Ti0.5Y0.5O1.07N0.46 on top of 4H-SiC
functional: dielectric-dependent PBE0
remark: a learned potential made the glass
theoretical band-gap energy of the gate insulator: 4.01 eV

junction between GaSb and InAlAs (In content 6.25%) grown on AlAs0.55Sb0.45(110)
functional: HSE06+SOC
Ec(In0.0625Al0.9375As) - Ec(GaSb): 0.0808 eV
Ev(GaSb) - Ev(In0.0625Al0.9375As): 1.31 eV
theoretical Eg(GaSb): 0.397 eV
theoretical Eg(In0.0625Al0.9375As): 1.79 eV

hexagonal BN(0001) on rhombohedral MgAl2Se4(0001)
functional: r²SCAN+rVV10
W_sep: 0.275 J/m^2
shortest interatomic distance across the interface: 3.58 Å
interfacial dipole: -0.123 eV

P3121 AlPO4(10-10) on Pnna BiNbO4(010)
functional: r²SCAN+rVV10
W_sep: 0.155 J/m^2
shortest interatomic distance across the interface: 2.84 Å
interfacial dipole: 0.0772 eV

P-3m1 TiSe2(0001) on Fm-3m Na2Te(111)
functional: r²SCAN+rVV10 with HSE06 band edges
remark: this method failed a lab check: a barrier's change between two metals on one substrate
electron barrier height: 2.56 eV
hole barrier height: 0.162 eV

TiRhAs [Pnma], partner: SrTiO3(001)
functional: r²SCAN+rVV10
adhesion energy per unit area on SrTiO3(001) at the r²SCAN+rVV10 level: 2.02 J/m^2

P-62m TaN(10-11) on Pna21 MgGeN2(010)
functional: r²SCAN+rVV10
remark: this method failed a lab check: work of separation
W_sep: 2.50 J/m^2

amorphous SiO2/HfO2 gate stack with 75% Cs–25% Gd oxide dipole layer
functional: r²SCAN
remark: a learned potential made the glass
extra thickness: 3.64 Å
energy per cation relative to the crystalline oxide: -1.34 eV

tetragonal MgV3O4 [P-4m2, no. 115]
functional: r²SCAN
shear modulus G: 97 GPa
E: 248 GPa

MnFe4CoRh2 [P4/nmm]
functional: r²SCAN
shear modulus G: 87 GPa
E: 226 GPa

TiN(001) deposited on NaTaO3(001)
functional: r²SCAN+rVV10
remark: this method failed a lab check: a work of adhesion's change between two substrates
W_sep: 1.37 J/m^2
work of adhesion (capped at twice the metal surface energy): 1.37 J/m^2
θc: 103 °

cubic Na2S(111) on tetragonal AgGaS2(110)
functional: r²SCAN+rVV10
W_sep: 0.445 J/m^2
shortest interatomic distance across the interface: 2.30 Å
interfacial dipole: -2.52 eV

Pt3Si on amorphous ZrO2
functional: r²SCAN
remark: a learned potential made the glass; this method failed a lab check: effective work function on HfO₂
effective work function of the metal on the dielectric: 4.80 eV

cubic CsF(100) on tetragonal Ba3In2O6(001)
functional: r²SCAN+rVV10
W_sep: 0.822 J/m^2
shortest interatomic distance across the interface: 2.72 Å
interfacial dipole: -0.979 eV

hexagonal MoSe2(0001) covered by rhombohedral NiCl2(0001)
functional: r²SCAN+rVV10 with HSE06 band edges
Ev(NiCl2) - Ev(MoSe2): -2.72 eV
Ec(NiCl2) - Ec(MoSe2): 0.113 eV

SnSe(100) [Pnma] covered by tetragonal ZrO2(100)
functional: r²SCAN+rVV10 with HSE06 band edges
Ev(ZrO2) - Ev(SnSe): -2.90 eV
Ec(ZrO2) - Ec(SnSe): 1.81 eV